Simulation summary

CoNi2InSb in P-6m2, (11-20) surface, 8.2 Å film / HSE06 hybrid DFT / calculated E_g: 0.00 eV
Ti2In in Cmcm / r2SCAN+SOC / calculated E_g: 0.00 eV
Ce2N2Se in No. 164, (11-20) face, 7.8 Å slab / DFT (PBEsol) / calculated E_g: 1.06 eV
Li2UBr6 in C2/m / HSE06 hybrid DFT / calculated E_g: 2.92 eV
HfS2Cl2 in No. 12 / DFT-LDA / calculated E_g: 1.60 eV
TaIrNiZn intermetallic in No. 119 / HSE06 hybrid DFT / calculated E_g: 0.00 eV
MgY2Se3 in I4/mmm / HSE06 hybrid DFT / calculated E_g: 0.00 eV
barium titanium nickel arsenide BaTiNiAs2 in No. 119, (100) face, 6.0 Å slab / r2SCAN+rVV10 / calculated E_g: 0.00 eV
ordered In0.875Ga0.125S in No. 8 / r2SCAN+D3(BJ) / calculated E_g: 1.10 eV
ruthenium cobalt gallium germanide RuCoGaGe in No. 216, (110) face, 4.2 Å slab / AM05 / calculated E_g: 0.00 eV
MgMnAu2 in Fm-3m / DFT (PBEsol) / calculated E_g: 0.00 eV
potassium palladium cobalt sulfide K2Pd2CoS4 in No. 69, (110) face, 5.3 Å slab / HSE06 hybrid DFT / calculated E_g: 1.04 eV
La4RuIr intermetallic in No. 65, (100) face, 4.7 Å slab / HISS+SOC / calculated E_g: 0.00 eV
RbCs3OBr2 in No. 71 / HSE06 hybrid DFT / calculated E_g: 1.75 eV
chalcopyrite copper indium diselenide in No. 122 / r2SCAN meta-GGA (remark: doubtful: the gap is so narrow that the bands may be crossed or inverted) / calculated E_g: 0.03 eV [expt.: band gap 1.04 eV (chalcopyrite)]
calcium silver sulfide CaAg2S2 in No. 164, (11-20) face, 4.1 Å slab / HISS / calculated E_g: 2.58 eV
tin mercury sulfide Sn2HgS3 in No. 139, (110) face, 11.5 Å slab / DFT-LDA / calculated E_g: 0.39 eV
CoCuSn4 intermetallic in No. 123 / DFT (PBEsol) / calculated E_g: 0.00 eV
BaY2O2 in I4/mmm, (100) surface, 7.9 Å film / HSE06 hybrid DFT / calculated E_g: 0.00 eV
In3AsS2 in No. 71 / HSE06 hybrid DFT / calculated E_g: 0.00 eV
magnesium rhodium silicide Mg2RhSi in No. 194, (10-10) face, 7.2 Å slab / HISS / calculated E_g: 0.00 eV
Ba2SrMg intermetallic in No. 99, (110) face, 15.0 Å slab / BEEF-vdW / calculated E_g: 0.00 eV
ScHfRhZn intermetallic in No. 99, (110) face, 9.1 Å slab / r2SCAN+SOC / calculated E_g: 0.00 eV
Mg2Ag3In intermetallic in No. 65, (010) face, 13.9 Å slab / HSE06 hybrid DFT / calculated E_g: 0.00 eV